a regular Hf atom (as a self-trapping site) near the interface of amorphous HfO2 on amorphous InGaZn4O7 (3.4 Å into the amorphous HfO2 from interface 2, at a site bonded to 6 O, Fermi level at the VBM of amorphous InGaZn4O7) was studied in HISS (remark: one site in one model; not checked against measurements), where its relative formation energy at q = 0, referenced to the neutral site as built equals 0.00 eV.

a regular Si-Si bond near the interface of SiO2 on relaxed Si0.5Ge0.5(001) (0.7 Å into the Si0.5Ge0.5 from interface 2, at a site bonded to 1 Ge + 1 O + 2 Si, Fermi level at the VBM of Si0.5Ge0.5) was studied in DFT (r2SCAN) (remark: one site in one model; not checked against measurements), where its relative formation energy at q = 0, referenced to the neutral site as built equals 0.00 eV.